First-principles data

[DFT-LDA] GaMnNi2 in I4/mmm, (100) surface, d_slab = 5.6 Å: net moment = 1.0 μB/atom
[HSE06 hybrid DFT] ScSbNi2O6 in R3, V substituting for Ni (site 2 of 2), 1 in 8: computed widest gap near the Fermi level = 2.406 eV, computed gap between filled and empty levels = 1.872 eV, net spin moment of the cell = 1 μB, largest spin moment on one atom = 2.544 μB
[optPBE-vdW] Mn3Ge in I4/mmm, neutral Mn-on-Ge antisite, 32-atom cell: density of states within about 0.4 eV of the Fermi level = 0.822 states/eV per atom, spin polarisation near the Fermi level = -26.53 %, net spin moment of the cell = 7.993 μB, largest spin moment on one atom = 2.594 μB
[DFT-LDA] CuCaAs in P31m, Co-on-Cu substitution (Co_Cu), 1 in every 9 substituted (remark: doubtful: it includes the strain energy of another functional's geometry): substitution energy = 1.4 eV
[EV93] Rh2CaBaGe2 in P4mm, neutral Rh vacancy (V_Rh), 24 atoms per supercell: density of states within about 0.4 eV of the Fermi level = 0.587 states/eV per atom
[HSE12] ScKO2 in P6_3/mmc, (11-20) surface, d_slab = 8.0 Å: ionization energy = 4.3 eV
[DFT (PBEsol)] Cu2LaMg in P6_3/mmc, (10-10) surface, d_slab = 11.9 Å: density of states within about 0.2 eV of the Fermi level = 0.878 states/eV per atom
[r2SCAN meta-GGA] Ga6Co5 in Immm, (001) surface, d_slab = 18.0 Å: work function = 4.7 eV
[DD-r2SCANH] LiAlSi2O6 in C222, neutral O vacancy (2-fold site), 40-atom cell: computed widest gap near the Fermi level = 8.412 eV, computed gap between filled and empty levels = 8.412 eV
[SOGGA] SnCuZr in P-6m2, As-on-Sn substitution (As_Sn), 1 in every 12 substituted (remark: doubtful: it includes the strain energy of another functional's geometry): substitution energy = -0.2 eV
[r2SCAN meta-GGA] SnZrS2Se2 in Cm, neutral S self-interstitial (S_i), 24 atoms per supercell: computed gap between filled and empty levels = 0.124 eV
[BEEF-vdW] Zn2RuSi in P6_3/mmc, (10-10) surface, d_slab = 3.4 Å: work function = 4.1 eV